formula  symmetry  case  functional  result
Co<sub>4</sub>Fe<sub>3</sub>Ni  P-6m2  -  MEAM (force field)  bulk modulus 208 GPa
CaRhCoP<sub>2</sub>  I-4m2  neutral Co on the Rh site (Co<sub>Rh</sub>), 25-atom host supercell  r2SCAN  density of states within about 0.4 eV of the Fermi level 0.426 states/eV per atom; spin polarisation near the Fermi level 19.24 %; net spin moment of the cell 6.633 μB; largest spin moment on one atom 1.117 μB
Mg<sub>2</sub>CdO<sub>3</sub>  Cc  -  MS1  calculated widest gap near the Fermi level 2.114 eV; calculated gap between filled and empty levels 2.114 eV
LaTa<sub>2</sub>Ru<sub>3</sub>  P4/mmm  -  HSE06  density of states within about 0.2 eV of the Fermi level 0.542 states/eV per atom
Sc<sub>3</sub>GaO (10-10) surface  P6<sub>3</sub>/mmc  t<sub>film</sub> = 10.5 Å  r²SCAN+rVV10  work function 4.03 eV
Cs<sub>2</sub>Te<sub>3</sub> (100) surface  Immm  t<sub>film</sub> = 8.8 Å  LDA  calculated band gap 0.44 eV
ScHf4Zn5  P4/mmm  (101) surface, 9.6 Å film  HSE06  density of states within about 0.2 eV of the Fermi level 0.577 states/eV per atom
Fe<sub>7</sub>Co (100) surface  I4/mmm  t<sub>film</sub> = 9.9 Å  r2SCAN  net magnetic moment 2.60 μB/atom